Computed values

| Formula | Space group | System | Theory | Remark | Result | experiment |
|---|---|---|---|---|---|---|
| Fe2Rh5Al | Pbam | - | r2SCAN with spin–orbit coupling | - | orbital magnetic moment of iron with spins along the a axis 0.059 Bohr magnetons; Fe orbital moment for magnetization along the b axis 0.060 Bohr magnetons | - |
| tetragonal scheelite bismuth vanadate | - | Cr_V defect | r2SCAN with HSE06 band edges | - | number of unpaired spins in charge state 0 1 | - |
| orthorhombic LaAuSi2 | Cmcm, No. 63 | - | r2SCAN | - | gold electric field gradient (Vzz) -3.02 ×10²¹ V/m²; EFG asymmetry parameter η at the Au site 0.52 | - |
| tetragonal GdYCu2O2S2 | P4mm, No. 99 | - | r2SCAN with spin–orbit coupling | - | m_orb(Gd) for M ∥ c 0.017 Bohr magnetons; orbital magnetic moment of gadolinium with spins along the a axis 0.016 Bohr magnetons | - |
| tetragonal SrZrO3 (strontium zirconate) | P4/mbm, No. 127 | - | r2SCAN | - | hole polaron effective mass 6.5 m_e | - |
| RuV on amorphous SiO2 | - | - | r2SCAN | a learned potential made the glass | unrelaxed work of separation 1.418 J/m^2 | - |
| rhombohedral LiBa3PtO6 | R-3c, No. 167 | - | r2SCAN | - | spin wave stiffness D 342 meV Å²; exchange stiffness constant Aex 0.80 pJ/m | - |
| orthorhombic Mn3Fe | Cmcm, No. 63 | - | r2SCAN | - | Curie-Weiss temperature θCW -1780 K | - |
| hexagonal Ca2Au3Bi | P6/mmm, No. 191 | recoil-free γ-ray resonance absorption by gold-197 | r2SCAN | - | quadrupole splitting ΔEQ of Au 3.36 mm/s; gold electric field gradient (Vzz) 31.3 ×10²¹ V/m²; EFG asymmetry parameter η at the Au site 0.28 | - |
| stannite Cu2ZnSiTe4 | I-42m | - | GW (G₀W₀@r2SCAN) | - | calculated bandgap energy 1.1 eV | band gap 1.47 eV (stannite, 300 K, direct) |
| CoPdAl2 | P4/mmm | - | r2SCAN with spin–orbit coupling | - | m_orb(Co) for M ∥ c 0.024 Bohr magnetons; orbital magnetic moment of cobalt with spins along the a axis 0.036 Bohr magnetons | - |
| orthorhombic RhPt2Zn | Cmmm, No. 65 | - | r2SCAN | - | EFG asymmetry parameter η at the Rh site 0.06; platinum electric field gradient (Vzz) 7.15 ×10²¹ V/m²; EFG asymmetry parameter η at the Pt site 0.26 | - |